Simulation summary

formula & symmetry & system & functional & remark & result \\
\hline
gas-phase reaction Cu(MeCp) → Cu + MeCp & - & - & r2SCAN-D4//PBE0-D3(BJ) & not checked against measurements & bond dissociation enthalpy at 298 K 203.0 kJ/mol \\
amorphous 1:1:4 indium-gallium-zinc oxide & - & Zn atom (neighbours O at 1.96, 1.97, 1.97 and 1.98 Å; H at 2.09 Å; nearest metal Zn at 2.96 Å; 2.09 Å from the defect) at interstitial H (charge 0; as H on metal; nearest metals Zn at 1.8 Å, Zn at 2.1 Å, Ga at 2.4 Å, Zn at 2.4 Å and Zn at 2.9 Å) & LAK on r2SCAN geometries & a learned potential made the glass; the isotropic part lacks core polarization; this form is never the stable one in HSE06 & Fermi contact term a$_{iso}$ for ⁶⁷Zn -17.2 MHz; smallest-magnitude ⁶⁷Zn A-tensor principal component -12.4 MHz; intermediate-magnitude ⁶⁷Zn A-tensor principal component -19.3 MHz; largest-magnitude principal value of the ⁶⁷Zn hyperfine tensor -19.9 MHz \\
gas-phase dissociative ionization e⁻ + HfCpH2 → HfH2 + Cp⁺ + 2 e⁻ & - & - & PBE0-D3(BJ)//ωB97X-D3(BJ) & not checked against measurements & thermodynamic threshold (T = 0 K) 13.01 eV \\
InGaZnO$_{4}$ (amorphous) & - & O atom (neighbours Ga at 1.89 Å (which has 4 O), Ga at 2.05 Å (5 O), In at 2.32 Å (5 O), In at 2.35 Å (5 O); 2.8 Å from the defect) at an O vacancy (charge 0; the missing O was bonded to 3 In and 1 Zn; nearest metals Zn at 1.6 Å, In at 1.6 Å, In at 2.3 Å, In at 2.5 Å and Ga at 3.6 Å) & r2SCAN ΔSCF & not checked against measurements; a learned potential made the glass & O 1s BE shift vs. mean O BE of the defect-free film 0.24 eV \\
a 3-atom Au cluster on bare WC(0001), ending in W & - & lowest form found, unreacted with the surface & PBEsol & the same calculation in r2SCAN+rVV10 missed its lab check & per-atom dissociation energy of the supported cluster into isolated adatoms 0.06 eV; energy required to detach a single atom from the cluster onto the bare surface as an isolated adatom 0.16 eV; energy per atom relative to the bulk metal -0.37 eV; E$_{b}$ = (E$_{slab}$ + n E$_{atom}$ − E$_{cluster}$/slab)/n 4.11 eV \\
AgCl(100) & - & reaction Ag* + NH3(g) → Ag(NH3)* at a top Ag atom (originally bonded to 4 Cl), 1.81 nm² cell & RPBE//r2SCAN+rVV10 & not checked against measurements; the whole slab distorted, so it may not be the real surface & ΔE$_{rxn}$ for the ligand-uptake step -0.11 eV \\
vacuum-separated HfO$_{2}$ (011) slab containing 5 cation layers and constructed from the monoclinic structure (space group P21/c) & - & clean slab & HSE06 on r2SCAN+rVV10 geometries & this method missed its lab check; the k-mesh can miss a band edge & ionization energy from the bulk VBM at the surface with the higher vacuum level 7.71 eV; bulk-based ionization potential (IP) of the surface with lower E$_{vac}$ 7.09 eV \\
the reaction Al(acac)(CH3)* → Al(acac)* + CH3* on Rh(111) & - & acac: acetylacetonate & harmonic transition-state theory on optB88-vdW//rev-vdW-DF2 & the same calculation in rev-vdW-DF2 missed its lab check on barriers & log10 k$_{fwd}$ (s⁻¹) at 200 °C 5.3; log10 k$_{fwd}$ (s⁻¹) at 300 °C 6.6; log10 k$_{fwd}$ (s⁻¹) at 400 °C 7.4; log10 of the reverse rate constant in s⁻¹ at 300 °C, per site at unit coverages 8.1 \\
hydroxylated monoclinic ZrO$_{2}$($\bar{1}$11) facet bearing 4.5 bridging OH groups per square nanometer & - & reaction Ru(chd)(CO)3 → Ru(chd)(CO)2* + CO (Ru(chd)(CO)3 = tricarbonyl(1,3-cyclohexadiene)ruthenium), A = 1.33 nm², P = 10 Pa & transition-state theory on HSE06-D3(BJ)//r2SCAN+rVV10 & r2SCAN+rVV10 missed its lab check on sticking probabilities & Arrhenius activation energy E$_{a}$ with the adsorbed state as initial state, T = 250 °C 1.49 eV; base-10 logarithm of the unimolecular rate constant from the adsorbed state in s⁻¹ at 250 °C -1.5; log10(k_−1/s⁻¹) for the reverse step at 250 °C 5.9; log10 γ (γ = reaction probability per collision) at 250 °C -11.2 \\
gaseous RuO2Br & - & name: bromodioxoruthenium & ωB97X-D3(BJ) & - & ZPE 0.186 eV \\
4H-SiC & P63mc & Ni on Si's site, 4H polytype, charge -2, spin 1, on the hexagonal site of Si, about C3v symmetry & PBEsol on HSE06 geometries & - & summed spin population Σρ(C) 0.71 electrons; summed spin population Σρ(Ni) 1.12 electrons; summed spin population Σρ(Si) 0.17 electrons \\
gaseous Hf(NCO) & - & name: (isocyanato)hafnium & PBE0-D3(BJ)//ωB97X-D3(BJ) & not checked against measurements & vertical ionization potential 6.89 eV; adiabatic ionization potential 6.65 eV; vertical electron affinity (VEA) 0.59 eV; adiabatic electron affinity (AEA) 0.61 eV; first VDE of the corresponding monoanion 0.83 eV \\
rs-MgO (16-f.u. supercell, 1 Mg replaced with Be) & - & (001) thin film commensurately strained to NbN, film space group Cm & r2SCAN+rVV10 & not checked against measurements & ECN of Be 3; largest Be displacement magnitude u$_{max}$ from ideal positions 0.76 Å; largest O displacement magnitude u$_{max}$ from ideal positions 0.18 Å \\
a shorted capacitor of wurtzite AlN (0001) between CoAl(110) electrodes & - & 8 cation planes thick, CsCl-type CoAl strained to fit the film, abrupt single-domain model, at the interface that the polarization points away from & r2SCAN+rVV10 & not checked against measurements & number of contacts from film N to electrode Co, normalized by interface area 7.2 per nm²; minimum distance between N in the film and Co in the electrode 2.06 Å; average N–Co contact length (N in the film, Co in the electrode) 2.14 Å; number of contacts from film N to electrode Al, normalized by interface area 4.8 per nm²; minimum distance between N in the film and Al in the electrode 2.07 Å; average N–Al contact length (N in the film, Al in the electrode) 2.07 Å \\
amorphous Ta3N5 & - & one H2O molecule, at one cell's lowest site, centred 2.05 Å from the nearest atom of the undisturbed glass, closest contact H to N 1.62 Å & PBE0-D3(BJ) on r2SCAN+rVV10 geometries & not checked against measurements; a learned potential made the glass; bonds of the glass change; for the intact gas, which may also react with the glass & solution energy (relative to the free gas, negative if bound) -0.66 eV \\
amorphous In-Ga-Zn oxide (In:Ga:Zn = 3:2:1) & - & O atom (neighbours Ga at 1.82 Å (which has 5 O), Zn at 2.00 Å (5 O), In at 2.14 Å (6 O); 8.02 Å from the defect) with the most spin in its sphere at interstitial H (charge 0; as H on metal; nearest metals Ga at 1.8 Å, In at 2.0 Å, Zn at 2.4 Å, In at 2.5 Å and Ga at 2.8 Å) & HSE06 on r2SCAN geometries & a learned potential made the glass; the structure isn't a minimum in HSE06; this form is never the stable one in HSE06 & atomic s spin population ρ$_{s}$ in the PAW sphere 0.003 electrons; α minus β p-electron population in the atom's PAW sphere 0.128 electrons \\